SiMe3(NHSiMe3) adsorbed on Ge(100)-(2×1), with one OH and one H on each dimer, and every OH on the same side of the row, coverage 0.78 per nm², intact; ωB97M-V//r2SCAN+rVV10 (remark: not checked against measurements); electronic adsorption energy ΔE_ads, exothermic negative: -0.96 eV
CH3N* → CH2N* + H* step on the (001) face of Al/Cu-terminated η2-CuAl, indexed with b < c < a; harmonic transition-state theory on r2SCAN+rVV10//rev-vdW-DF2 (remark: the same calculation in rev-vdW-DF2 missed its lab check on barriers); decadic logarithm of the forward rate coefficient in s⁻¹ at 200 °C: 9.5; decadic logarithm of the forward rate coefficient in s⁻¹ at 300 °C: 10.0; decadic logarithm of the forward rate coefficient in s⁻¹ at 400 °C: 10.4; log10 of the reverse rate constant in s⁻¹ at 300 °C, per site at unit coverages: 11.1